Calculated properties

At the r²SCAN level, Sb on In's site in bixbyite In2O3 [Ia-3] (S6-symmetric In site, charge +2) shows a Sb off-site displacement Δr of 0.00 Å.

At the r²SCAN level, Sb incorporated on the B sublattice in zinc blende boron arsenide (neutral charge state) (remark: rough, as its electronic state depends on the k-points) shows a Sb off-site displacement Δr of 0.17 Å.